DFT results

hydroxylated anatase TiO2(001) surface (4.7 terminal OH/nm²), Ti atom (in C4H12N2Ti; bonded to 2 N, and to 3 O of the surface) of the adsorbed product of the step O-H* + O-Ti(NMe2)3* → (O)2Ti(NMe2)2* + HNMe2 (earlier: Ti(NMe2)4 binds at O-H and loses NMe2 as HNMe2), surface coverage 0.78 nm⁻² | r2SCAN on r2SCAN+rVV10 geometries (remark: the real surface's full reconstruction is left out; the product may have lower forms) | Bader atomic charge q(Ti) in the electronic ground state 2.16 e | Ti Bader charge (core-hole state, incl. hole charge) 1.91 e | change in adsorbate Bader electron population from the ground state to the core-hole state (overestimates electron transfer) 0.61
bare C54-TiSi2(001), surface Ti atom (bonded to 8 Si, and to N of the adsorbate; level with the adsorbate-free surface's top heavy atom) beside intact adsorbed N2H4, coverage 0.64 per nm² | r2SCAN on r2SCAN+rVV10 geometries (remark: the thin slab distorts; the surface is metastable, as it has a lower form) | Bader atomic charge q(Ti) in the electronic ground state 1.33 e | Ti Bader charge (core-hole state, incl. hole charge) 0.93 e
clean TiN(100), surface Ti atom (bonded to 5 N, and to O of the adsorbate; 0.1 Å above the adsorbate-free surface's top heavy atom; one of 2 alike) beside intact adsorbed O3, surface coverage 0.86 nm⁻² | r2SCAN on r2SCAN+rVV10 geometries (remark: at best metastable, as a reacted form is lower) | Bader atomic charge q(Ti) in the electronic ground state 1.98 e | Ti Bader charge (core-hole state, incl. hole charge) 1.61 e
BN (F-43m), titanium on a boron site at a coherent twin boundary (CTB) on (111), twinned by rotation, not reflection, net charge +1 | r²SCAN | Bader charge on Ti at the site closest to the fault plane 1.99 e | nearest-neighbour distance of Ti at the site closest to the fault plane 1.802 Å | Q_Bader(Ti), far from the fault 1.98 e | Ti nearest-neighbour distance far from the fault plane 1.808 Å
TiN(001)/a-HfO2/TiN(001) stack with 5.2 extra O atoms per nm², Ti atom (bonded to 5 N at 1.93 to 2.12 Å; 2.4 Å from the defect's centre; 0.3 Å into the electrode from the electrode's outer plane) at an O vacancy (2.1 Å into the amorphous HfO2 from the electrode's outer plane) in a stack | r²SCAN (remark: one small model of the interface; the stack has a lower, rebuilt form) | net atomic charge of Ti from Bader analysis of the ground state 1.89 e
Ti adatom on free-standing single-layer 1H-MoS2 under 6% biaxial tensile strain, with one S vacancy in the top face and one in the bottom face as close as possible, as adsorbed | r2SCAN+rVV10 | electrons lost by Ti according to Bader charge analysis 1.10 e | Hirshfeld magnetic moment of Ti 0.82 μ_B | net magnetic moment (spin) 0 μ_B | minimum Ti–Mo distance 2.56 Å | minimum Ti–S distance 2.57 Å
HfN (Fm-3m), titanium diffusion by exchange with a vacancy, replacing hafnium, with a hafnium-site vacancy as its partner | r²SCAN | Q_Bader(Ti), lowest-energy state 1.66 e | μ(Ti) in the lowest-energy state 0.0 μ_B | relaxation volume in the lowest-energy state -6.2 Å³ | shortest Ti-N distance in the lowest-energy state 2.19 Å
Mo (Im-3m), titanium diffusion by exchange with a vacancy, replacing molybdenum, with a molybdenum-site vacancy as its partner | r²SCAN | Bader charge on Ti at the saddle point 1.21 e | magnetic moment of Ti at the transition state 0.0 μ_B | saddle-point relaxation volume -5.7 Å³ | shortest Ti-Mo interatomic distance at the saddle point 2.71 Å
RhAl (Pm-3m), Ti on Al's site at the antiphase boundary on (110), with a shift of 1/2[1-11], after sliding sideways from the ideal structure | r²SCAN | Bader charge on Ti at the site closest to the fault plane 1.51 e | nearest-neighbour distance of Ti at the site closest to the fault plane 2.516 Å | Q_Bader(Ti), far from the fault 1.54 e | Ti nearest-neighbour distance far from the fault plane 2.591 Å | ΔV_rel at a site remote from the fault plane 3.3 Å³
hydroxylated (0001) surface of α-Al2O3 with a bridging OH density of 15.3 nm⁻², Ti atom (bonded to 4 Br, and to 3 O of the surface) of intact adsorbed TiBr4, surface coverage 0.73 nm⁻² | r2SCAN on r2SCAN+rVV10 geometries | Bader atomic charge q(Ti) in the electronic ground state 2.05 e
titanium in place of an tungsten atom in amorphous W2C, averaged over sites | r²SCAN (remark: a learned potential made the glass) | electrons lost by Ti according to Bader charge analysis 1.43 e | Bader volume of Ti 9.2 Å³ | atomic magnetic moment of Ti 0.0 μ_B | dNN of Ti 2.17 Å
o-phase Hf0.5Zr0.5O2 MIM stack (TiN(111) electrodes, O excess of 5.6 atoms nm⁻²), Ti atom (bonded to 5 N at 2.05 to 2.16 Å and 1 O at 2.24 Å; bonded to the added O; 2.3 Å into the electrode from the electrode's outer plane that the polarization points towards) at O on N's site (1.1 Å into the electrode from the electrode's outer plane that the polarization points towards) in a stack | r²SCAN (remark: one small model of the interface; the oxide has a head-to-head domain wall) | net atomic charge of Ti from Bader analysis of the ground state 1.82 e